ZnP2O4H4 (space group Pmma, #51), point defect P_i (q = 0), 44-atom host supercell; optB88-vdW; computed width of the largest electronic gap close to EF: 1.967 eV; computed HOMO-LUMO energy gap ΔEHL: 1.118 eV
CrPO5 (space group P4/n, #85); HSE06; largest local magnetic moment (spin contribution): 1.183 Bohr magnetons
Mn2FeC6N6 (space group P-31m, #162), point defect V_Mn (q = 0), relative to the pure elements, supercell of 30 atoms; SCAN+rVV10 (remark: doubtful: it includes the strain energy of another functional's geometry); defect formation energy: 3.7 eV
CoNiGe, (10-10) thin film, thickness ≈ 11 Å, indices referred to the ordered cell, Ru substituted for the outermost Co; BEEF-vdW; density of electronic states g(E) within roughly 0.2 eV on either side of the Fermi level: 1.004 states/eV per atom; DOS spin polarization near EF: -23.39 %; largest local magnetic moment (spin contribution): 0.872 Bohr magnetons
Pd8Zn2As(001) surface (space group Immm, #71), 19.7 Å slab; r2SCAN; γ_surf: 1.4 J m⁻²
Sr2CaGa2Ge2(010) surface (space group Immm, #71), 11.6 Å slab; r2SCAN; density of electronic states g(E) within roughly 0.2 eV on either side of the Fermi level: 0.329 states/eV per atom
Mn3Rh (space group Pm-3m); WC; density of electronic states g(E) within roughly 0.2 eV on either side of the Fermi level: 1.448 states/eV per atom; average vF: 3.134 10⁵ m/s
Ca3Ni4Si4N3 (space group I4/mmm, #139), point defect Al_Si (site 1 of 2), 25% Al doping; PBEsol; density of electronic states g(E) within roughly 0.4 eV on either side of the Fermi level: 0.281 states/eV per atom